crystal & symmetry & system & theory & result \\
\hline
Cd2Be2S3Se & R3m & -0.5% uniaxial strain along [1-100] & r2SCAN+rVV10 & E$_{strain}$ 0.112 meV atom⁻¹; uniaxial stress (tension positive) -0.356 GPa \\
CdSnO3 & P21/m & -2.25% uniaxial strain along [010] & MACE-MPA-0 (machine-learned potential) & E$_{strain}$ 3.696 meV atom⁻¹; uniaxial stress (tension positive) -3.444 GPa \\
alpha-NbPd$_3$ & - & sheared by +5.4% between the [110] and [001] axes & PET-MAD-S 1.6 (machine-learned potential) & E$_{strain}$ 14.30 meV atom⁻¹; shear stress 5.555 GPa \\
rhombohedral Ga$_5$N$_2$As$_2$Sb & R3m & -1% biaxial strain parallel to (0001) & HSE12s & E$_{strain}$ 2.132 meV atom⁻¹; avg. in-plane stress (+ = tension) -1.843 GPa \\
tetragonal ordered Mg$_{0.5}$Hg$_{0.5}$Te & P$\bar{4}$m2 & +1% biaxial (001) strain at constant perpendicular cell length & vdW-DF3-opt1 & E$_{strain}$ 1.741 meV atom⁻¹; avg. in-plane stress (+ = tension) 0.798 GPa \\
monoclinic MgWS$_4$ & P2/c & -1.5% biaxial strain parallel to (100) & DFT-r2SCAN & E$_{strain}$ 3.501 meV atom⁻¹; avg. in-plane stress (+ = tension) -1.833 GPa \\
hexagonal CdHOBr & P6$_3$mc & +4.5% biaxial strain parallel to (0001) & vdW-DF2 & E$_{strain}$ 16.54 meV atom⁻¹; avg. in-plane stress (+ = tension) 3.115 GPa \\
Pt2Ni2CuRu3 & Fmmm & +2% biaxial strain in the (001) plane, other dimensions held & PET-MAD-S 1.6 (machine-learned potential) & E$_{strain}$ 16.01 meV atom⁻¹; avg. in-plane stress (+ = tension) 9.355 GPa \\